N12 predicts that a neutral missing Cu atom (v_Cu) in tetragonal Cu2 Hf1 Sc3 (#123) (24-atom supercell) has a N(E) within ~0.4 eV of EF of 1.178 states/eV per atom. r2SCAN+rVV10 predicts that rhombohedral Rh1 S8 Sb3 (#166) has a N(E) within ~0.4 eV of EF of 0.401 states/eV per atom.